PBEsol ΔSCF on r²SCAN+rVV10 geometries gives a surface Ir atom (bonded to 9 Ir, and to O of the adsorbate; 1.2 Å below the adsorbate-free surface's top heavy atom) beside intact adsorbed O3 on Ir(111) surface with a 1/4 ML (2×2) oxygen overlayer in fcc hollow sites (surface coverage 0.98 nm⁻²) (remark: at best metastable, as a reacted form is lower) an Ir 4f7/2 binding energy (referenced to the Fermi level, calibrated to one measured line) of 60.79 eV and an Ir 4f7/2 core-level shift with respect to the substrate line of -0.01 eV.